HfVN2 (P4/mmm) by PBEsol (remark: not the ground state; doubtful: it includes the strain energy of another functional's geometry) => enthalpy of formation -1.47 eV per atom
NbTiSi₄ (C2/m, no. 12) by MACE-MPA-0 (machine-learned potential) => enthalpy of formation -0.51 eV per atom
Na₂WS₄ (Fd3̄m, no. 227) by PBE => enthalpy of formation -0.80 eV per atom
HfGeNb₂O₈ (Pmm2, no. 25) by PBE (remark: doubtful: it includes the strain energy of another functional's geometry) => enthalpy of formation -2.37 eV per atom
Ca₂NiH₄ (Cmmm, no. 65) by r²SCAN => enthalpy of formation -0.46 eV per atom
ordered Sn₀.₂Si₀.₃Ge₀.₅ (I4̄m2, no. 119) by r²SCAN => enthalpy of formation 0.07 eV per atom
MnFeCo₆ (P4/mmm, no. 123) by PET-OMat-S (machine-learned potential) => enthalpy of formation 0.04 eV per atom
Mg2CdPI2Cl (P4/mmm) by PBE => enthalpy of formation -0.73 eV per atom
KFe2As2 (I4/mmm) by PBEsol (remark: doubtful: it includes the strain energy of another functional's geometry) => enthalpy of formation -0.29 eV per atom
Pb₃SeO₆ (Cmcm, no. 63) by rev-vdW-DF2 => enthalpy of formation -1.10 eV per atom
Ge2Mo3C3Sn2 (P3m1) by PET-MAD-S 1.6 (machine-learned potential) (remark: doubtful: it includes the strain energy of another functional's geometry) => enthalpy of formation 0.55 eV per atom
quartz (SiO₂) (P3₁21, no. 152) by SevenNet-l3i5 (machine-learned potential) => enthalpy of formation -2.79 eV per atom [observed: formation enthalpy = -217 kcal/mol (α-quartz, 298 K)]
MoNi (R-3m) by MACE-MPA-0 (machine-learned potential) => enthalpy of formation 0.19 eV per atom
MnNiTe₂ (R3m, no. 160) by rev-vdW-DF2 => enthalpy of formation -0.11 eV per atom
In3AlO6 (R3) by PBE (remark: doubtful: it includes the strain energy of another functional's geometry) => enthalpy of formation -1.83 eV per atom
Bi₂Sb₂SeTe₅ (R3m, no. 160) by optB88-vdW (remark: doubtful: it includes the strain energy of another functional's geometry) => enthalpy of formation -0.20 eV per atom
LaLuO₃ (P3m1, no. 156) by MS2 (remark: doubtful: it includes the strain energy of another functional's geometry) => enthalpy of formation -3.43 eV per atom
Sb₂Se₂Te (R3̄m, no. 166) by LDA => enthalpy of formation -0.20 eV per atom
Li₄VH₄ (I4/m, no. 87) by PET-OMat-S (machine-learned potential) (remark: not the ground state; doubtful: it relaxed to a cell whose proportions differ from the given one's by over 8%) => enthalpy of formation -0.19 eV per atom
IrPtNi₂Si₄ (Pm, no. 6) by PBE (remark: doubtful: it includes the strain energy of another functional's geometry) => enthalpy of formation -0.58 eV per atom
Ba₃SrTa₂O₉ (P3̄m1, no. 164) by PBEsol => enthalpy of formation -3.10 eV per atom
BaSrZr2O6 (P4/mmm) by r²SCAN => enthalpy of formation -3.57 eV per atom
NiAgCuAl (F4̄3m, no. 216) by WC (remark: doubtful: it includes the strain energy of another functional's geometry) => enthalpy of formation -0.08 eV per atom
WMo₂Si₆ (C222, no. 21) by PBEsol (remark: doubtful: it includes the strain energy of another functional's geometry) => enthalpy of formation -0.51 eV per atom